Calculations on an O atom (bonded to 2 In and 1 Ga; to 3 In and 1 Ga without the defect; 2.50 Å from the defect) at an O vacancy holding one H (charge -1; as H on metal; the missing O was bonded to 3 In and 1 Zn; nearest metals Zn at 1.7 Å, In at 1.9 Å, In at 2.0 Å, In at 2.4 Å and Ga at 3.7 Å) in amorphous In-Ga-Zn oxide (In:Ga:Zn = 2:1:1) with LAK on r2SCAN geometries (remark: such values missed their lab check; a learned potential made the glass; it may ionize in a larger cell; metals trap two of the electrons, and in HSE06 such forms are almost never as stable as charge +1) yield a quadrupole coupling C_Q of ¹⁷O of 4.57 MHz.
Calculations on the (Si_Al–C_O) defect complex in sapphire (Al₂O₃) (charge +2, spin 1/2, about C1 symmetry, nucleus: O with 1 Si at 1.78 Å and 3 Al at 1.86 to 2.13 Å, 2.63 Å from the atom with the most spin) with HSE06 yield an isotropic ¹⁷O hyperfine coupling a of -10.3 MHz, an axial ¹⁷O hyperfine coupling b (A∥ = a + 2b) of -4.48 MHz, a net spin on the atom (in its Voronoi cell) of 0.025 electrons, a net s spin on the atom (in its PAW sphere) of 0.001 electrons and a net p spin on the atom (in its PAW sphere) of 0.020 electrons.
Calculations on C_O in alpha-NbO₂ (site 16f (3 × Nb, mean bond length 2.04 Å)) with DD-RSH-CAM (remark: a lower state may be missing; a charge may not be stable) yield a zero phonon line (hole capture at charge -1) of 0.98 eV, a relaxation energy (hole capture at charge -1) of 0.59 eV, a mean phonon energy (hole capture at charge -1) of 61 meV, a lower bound on the Huang Rhys factor (hole capture at charge -1) of 9.7 and a classical barrier to nonradiative capture (hole capture at charge -1) of 0.07 eV.
Calculations on hexagonal WSe₂ (tungsten selenide) (P6₃/mmc) (2H polytype, pure shear stress on the (10-10) plane in the [-12-10] direction) with r2SCAN+rVV10 yield a gap between the layers (at 17.5% shear strain) of 3.231 Å, a gap between the layers (at 21% shear strain) of 3.218 Å and a gap between the layers (at 24.5% shear strain) of 3.199 Å.